DFT results

When Al$_{5}$N$_{2}$P$_{2}$As (11$\bar{2}$0) (R3m, #160) (3.6 Å thick layer) is calculated with RPBE, the electron affinity χ is 3.41 eV.

When a substitutional Sn impurity at the Al site (next to 8 Al, 3 Hf and 1 Nb) in HfNbAl$_{6}$ (C2/m, #12) (substituted fraction x = 1/18) is calculated with DFT (PBEsol) (remark: doubtful: it includes the strain energy of another functional's geometry), the substitution energy is 0.31 eV.